Computed values

DFT-HSE06 run on monoclinic Al2TiI2Br6 (C2/m, No. 12) finished: largest sphere-integrated Ti moment magnitude = 1.62 Bohr magnetons
DFT-HSE06 run on LaCoN3 (C2/m) finished: theoretical band gap = 1.36 eV
r²SCAN+rVV10 run on Ge(NH2)2F2 (C2/m) finished: germanium electric field gradient (Vzz) = 9.53 ×10²¹ V/m², ηQ(Ge) = 0.02, Ge NQCC (absolute value) = 45.2 MHz, maximum germanium nuclear quadrupole resonance (NQR) frequency = 7.53 MHz, nitrogen electric field gradient (Vzz) = -2.49 ×10²¹ V/m², ηQ(N) = 0.95
DFT-r2SCAN run on orthorhombic Pt2GaAl3 (Pmc2_1, No. 26) finished: interband imaginary permittivity ε″ at 3 eV = 15, interband imaginary permittivity ε″ at 5 eV = 9.0
r²SCAN+rVV10 run on tetragonal Sr2Eu2P2O (I4/mmm, No. 139) finished: reflectance at 450 nm = 29 %, reflectance at 550 nm = 25 %, reflectance at 633 nm = 22 %, reflectance at 650 nm = 22 %
DFT-r2SCAN run on monoclinic Na2In2SiS6 (Cc, No. 9) finished: mean Bader effective charge QB of Na = 0.87 e, mean Bader effective charge QB of In = 1.36 e, mean Bader effective charge QB of Si = 2.70 e, mean Bader effective charge QB of S = -1.20 e
r²SCAN+rVV10 run on rhombohedral La8SiTe4S3 (R-3m, No. 166) finished: mean ε2 over 800–2500 nm (interband only, no Drude term) = 17
DFT-r2SCAN run on hexagonal LaAuSn (P6_3/mmc, No. 194) finished: ε1 at 633 nm = 1.6, imaginary part of the dielectric function at 633 nm = 14